{"formula": "LuO3Y", "sg": "P21/m, monoclinic", "xc": "DFT-PBEsol", "lowest optical phonon at the zone centre (negative if imaginary) [cm⁻¹]": 105.9, "mean electronic relative permittivity": 3.851, "long-wavelength refractive index (mean over directions)": 1.962}
{"formula": "HfNZr", "sg": "Cmmm, orthorhombic", "xc": "DFT-r2SCAN", "volume [Å³ per atom]": 16}